First-principles data

Formula & Space group & System & Theory & Remark & Result \\
\hline
Sr2Mg6Zn3 & P-62m & (10-10) surface, 7.4 Å film & DFT-HSE06 & doubtful: it includes the strain energy of another functional's geometry & surface energy 0.7 J/m2 \\
InAgZr$_2$ & #123 & neutral missing Zr atom, supercell size: 32 atoms & DFT-r2SCAN & - & density of states within about 0.4 eV of the Fermi level 0.783 states/eV per atom \\
MgGeF$_4$ & #1 & nanosheet, 2 ML & rVV10 & - & electron affinity 2.2 eV \\
PtIrZr$_2$Si$_2$(100) & #31 & 3.9 Å thick film & DFT-r2SCAN & - & work function 4.2 eV \\
ZnCN$_2$ & #166 & neutral interstitial F atom, supercell size: 32 atoms & DFT-r2SCAN & - & largest shift of a host atom 1.258 Å \\
InZn$_3$Ag$_3$ & #176 & neutral missing Ag atom, supercell size: 28 atoms & r2SCAN+D3(BJ)+SOC & - & density of states within about 0.4 eV of the Fermi level 0.257 states/eV per atom \\
MoV$_5$Si$_2$ & #115 & Ti at the vanadium position (site 1 of 2), site fraction 1/20 & DFT-r2SCAN & - & lattice constant a 4.719 Å; lattice constant c 4.735 Å; mean distance from the doped site to its 14 nearest neighbours 2.766 Å; change in volume per atom 0.798 % \\
Ga$_2$Zn$_2$Sc(100) & #139 & 7.8 Å thick film & DFT-PBEsol & - & work function 4.4 eV \\
CuPtTe$_4$ & #10 & Ag at the Cu position, site fraction 1/8 & SevenNet-l3i5 (machine-learned potential) & - & substitution energy 0.2 eV \\
Y$_4$LaP$_5$(010) & #71 & 11.4 Å thick film & DFT-r2SCAN & - & density of states within about 0.2 eV of the Fermi level 0.025 states/eV per atom \\
Al$_4$Np(100) & #74 & 8.8 Å thick film & PBEsol+D3(BJ) & not the ground state; doubtful & net magnetic moment 0.8 μB/atom \\
ordered ScTiSi$_{0.5}$Ge$_{0.5}$ & #74 & - & WC & - & density of states within about 0.4 eV of the Fermi level 0.914 states/eV per atom \\